Simulation summary

formula, symmetry, case, method, remark, result
the gas-phase dissociative ionization e⁻ + SiH(CF3) → SiH + CF3⁺ + 2 e⁻, -, -, ωB97M-V//ωB97X-D3(BJ), not checked against measurements, thermochemical threshold energy at 0 K 12.05 eV
the reaction SiFCH3* → SiCH3* + F* on W(110), -, -, r2SCAN+rVV10//rev-vdW-DF2, the same calculation in rev-vdW-DF2 missed its lab check, activation barrier from the adsorbed reactant 0.08 eV
the gas-phase dissociative ionization e⁻ + Cu(nacnac)(NH3) → Cu(nacnac) + NH3⁺ + 2 e⁻, -, "nacnac: N,N'-dimethyl-2,4-pentanediiminato", PBE0-D3(BJ)//ωB97X-D3(BJ), not checked against measurements, thermochemical threshold energy at 0 K 10.75 eV
one chlorine atom introduced into the amorphous Ta2N structure, -, averaged over cells, r2SCAN, "not checked against measurements; a saddle's energy may be too low, if the glass itself settled; an unconverged hop may be higher; a cell of the glass isn't fully settled; a learned potential made the glass", zero-point correction to the activation energy of permeation (from Cl2 gas) 0.03 eV
gas-phase dissociation TeCl(OEt) → Te(OEt) + Cl, -, -, ωB97M-V//ωB97X-D3(BJ), not checked against measurements, bond dissociation energy at 0 K 2.74 eV
wurtzite ZnO, -, "Cu_Zn–N_O pair, charge 0, spin 1, about C1 symmetry, nucleus: Zn with 3 O at 1.96 Å and 1 N at 2.06 Å, 3.16 Å from the atom with the most spin", HSE06, the isotropic part lacks core polarization, isotropic ⁶⁷Zn hyperfine coupling a 3.96 MHz; axial ⁶⁷Zn hyperfine coupling b (A∥ = a + 2b) 4.25 MHz
corundum (Al2O3), -, "Fe_i, charge -1, spin 1/2, about C1 symmetry, nucleus: O with 4 Al at 1.87 to 1.98 Å, 2.53 Å from the atom with the most spin", HSE06, this charge is never the stable one, principal ¹⁷O hyperfine value (smallest in size) -18.0 MHz; principal ¹⁷O hyperfine value (middle in size) -18.7 MHz; principal ¹⁷O hyperfine value (largest in size) -26.9 MHz; core-polarization part of the isotropic ¹⁷O hyperfine coupling 1.64 MHz
amorphous In-Ga-Zn oxide (In:Ga:Zn = 5:1:3), -, "O atom (bonded to 3 In and 1 Zn; 3.26 Å from the defect) at an O vacancy (charge +2; the missing O was bonded to 1 In, 1 Ga and 2 Zn; nearest metals Zn at 2.0 Å, Zn at 2.3 Å, In at 2.6 Å, Ga at 2.9 Å and Ga at 3.2 Å)", r2SCAN, "not checked against measurements; a learned potential made the glass; includes a lasting rearrangement of the glass; without the cell's charged background, about 0.2 eV higher per unit of positive charge; with the core hole its sign may differ", initial-state O 1s binding-energy shift (relative to its element's mean in the defect-free film) -0.11 eV; initial-state O 1s binding-energy shift (relative to the same atom without the defect) 0.10 eV
alpha-GaN, -, "Hf_Ga, most stable configuration of each charge state", r2SCAN, not checked against measurements, "relaxation volume (charge +1, Fermi level at the valence band top) 7.4 Å³; relaxation volume (charge +1, Fermi level at the conduction band bottom) 13.1 Å³; slope of the formation energy with tensile biaxial strain in the (001) plane (charge +1, Fermi level at the valence band top) -199 meV/%; slope of the formation energy with tensile strain under uniaxial stress along [100] (charge +1, Fermi level at the valence band top) -67 meV/%"
"Si(100)-(2×1), with one H on each dimer atom", -, "band of the antisymmetric C-H stretch of CH3 bonded to O (the higher in wavenumber of 2 such; 2 modes per cell) at the reacting site after the step Si-H* + Si(nPr)(OMe)3 → Si-Si(nPr)(OMe)2* + MeOH, 1.2 nm² cell", PBEsol, the product may have lower forms, harmonic wavenumber (intensity-weighted mean) 3010 cm-1
InGaZnO4 (amorphous), -, "O atom (neighbours Ga at 1.91 Å (which has 5 O), Zn at 2.01 Å (4 O), In at 2.17 Å (5 O), In at 2.21 Å (5 O); 2.6 Å from the defect) at an O vacancy (charge +2; the missing O was bonded to 2 In, 1 Ga and 1 Zn; nearest metals In at 2.3 Å, Zn at 2.4 Å, In at 2.5 Å, Ga at 2.8 Å and Zn at 3.3 Å)", r2SCAN ΔSCF, "not checked against measurements; a learned potential made the glass; without the cell's charged background, about 0.2 eV higher per unit of positive charge", core-level O 1s binding-energy shift (relative to its element's mean in the defect-free film) 1.11 eV
the reaction CH2CCHCCH* → CHCCHCCH* + H* on Al-terminated RuAl(100), -, -, optB88-vdW//rev-vdW-DF2, not checked against measurements, reaction energy (each species adsorbed separately) 0.04 eV
amorphous In-Ga-Zn oxide (In:Ga:Zn = 2:1:3), -, "O atom (neighbours Zn at 2.00 Å (which has 4 O), In at 2.07 Å (5 O), In at 2.18 Å (6 O), In at 2.20 Å (4 O); 2.6 Å from the defect) at an O vacancy (charge +1; the missing O was bonded to 2 In and 2 Zn; nearest metals Zn at 2.0 Å, In at 2.1 Å, In at 2.4 Å, Zn at 2.8 Å and In at 3.4 Å)", HSE06 on r2SCAN geometries, a learned potential made the glass; it may ionize in a larger cell; this form is never the stable one in HSE06, net s spin on the atom (in its PAW sphere) 0.008 electrons; net p spin on the atom (in its PAW sphere) 0.046 electrons
CH3C(O)2CHC(CH2)O on the (110) surface of molybdenum, -, -, rev-vdW-DF2, -, net Bader charge on the adsorbate -2.29 e; work function change on adsorption (one adsorbate per 1.12 nm²) -0.70 eV; highest harmonic wavenumber of the adsorbate 3052 cm-1
vacancy of Se beside a vacancy of Se across the layer in free-standing monolayer SnSe (puckered), -, -, dielectric-dependent range-separated hybrid r2SCAN, one charge is never the lowest in HSE06 (negative U); an unsure charge correction; such values missed their lab check, transition level above valence band (+2/+1) 0.73 eV; transition level below conduction band (+2/+1) 1.46 eV; transition level relative to the vacuum level (+2/+1) -4.36 eV
isolated system of one neutral lanthanum atom and one neutral mercury atom, -, lowest-energy electronic solution found, scalar-relativistic r2SCAN, -, highest occupied orbital energy (0.4 Å apart) -5.03 eV; highest occupied orbital energy (0.45 Å apart) -3.83 eV; highest occupied orbital energy (0.5 Å apart) -3.61 eV; highest occupied orbital energy (0.6 Å apart) -5.24 eV; highest occupied orbital energy (0.7 Å apart) -2.36 eV; highest occupied orbital energy (0.8 Å apart) -3.21 eV
aqueous [B(OH)3], -, "trigonal planar, singlet", B3LYP-D4/C-PCM with no outer waters, -, bond length from B to hydroxide 1.371 Å
antipolar orthorhombic (Pbca) Hf0.5Zr0.5O2 with Ca on 3.12% of the cation sites and compensating vacancies on 1.56% of the O sites, -, "clamped to the polar phase's (111) plane at +3% biaxial strain, in its own lowest orientation, one quasi-random Zr16Hf15CaO63 cell", r2SCAN+rVV10, not checked against measurements, energy relative to the polar Pca21 film 3.2 meV per formula unit
nonpolar orthorhombic Pbcn HfO2 co-doped with 6.25 cat.% Al and 6.25 cat.% Sc and charge-compensated by vacancies on 3.12% of the oxygen sites, -, "zero stress, one Hf28Al2Sc2O62 special quasirandom structure (SQS)", r2SCAN, not checked against measurements, energy relative to the polar Pca21 phase 10.8 meV per formula unit
Re on Ta's site in amorphous Ta4N5, -, mean over sites, PBEsol on r2SCAN geometries, not checked against measurements; a learned potential made the glass; sites were chosen for an easy hop of the host's atom, binding energy to a neighbouring Ta vacancy (positive if they attract) -0.27 eV; barrier to hop into a neighbouring Ta vacancy 1.34 eV; activation energy of the vacancy hop relative to Ta's own (barrier difference less binding) 0.35 eV
"O-deficient, Sc-doped monoclinic ZrO2 (P21/c), 6.25% of cation sites holding Sc and 1.56% of O sites empty for charge neutrality", -, "epitaxial constraint: polar phase (111), biaxial strain -1%, orientation of lowest energy for this phase, 1 SQS, Zr30Sc2O63", PBEsol, not checked against measurements; the monoclinic phase is strongly distorted, "mean static permittivity (at fixed strain) 24.8; static permittivity normal to the film (at fixed strain, with its long axis at about 55° to the film's normal, its twofold axis at about 55° to the film's normal and the normal within its acute angle) 22.9; mean optical permittivity 5.25; lowest principal static permittivity (at fixed strain) 18.2; middle principal static permittivity (at fixed strain) 24.0; highest principal static permittivity (at fixed strain) 32.2"
bare Ru(0001) slab, -, "inhibitor layer of (diethylamino)trimethylsilane (bound by SiMe3(NEt2) → SiC7H18N* + ½ H2), 1.57 nm² of surface per supercell", optB88-vdW//r2SCAN+rVV10, r2SCAN+rVV10 missed its lab check on layers' densities and losses; its electronic state is in doubt, reaction energy per added molecule (from 1.9 to 2.5 per nm²) 0.10 eV
Nb, "Im-3m, #229", "free-standing 0.48 nm thick (111) film, thickness of 5 atomic planes", r2SCAN, -, density of states at the Fermi level 0.934 states/(eV atom)
"OH/H-terminated GaAs(110) (one OH on each top-layer Ga, one H on each top-layer As)", -, "Hf atom (in C6H18HfN3; bonded to 3 N, and to O of the surface) of the adsorbed product of the step O-H* + Hf(NMe2)4 → O-Hf(NMe2)3* + HNMe2, coverage = 0.74/nm2", HSE06 ΔSCF on r2SCAN+rVV10 geometries, "not checked against measurements; the surface is metastable, as it has a lower form; the product may have lower forms; less sure for a transition metal in a compound", core-level Hf 4f7/2 binding-energy shift (relative to Hf bonded to 4 N in gaseous Hf(NMe2)4) -0.34 eV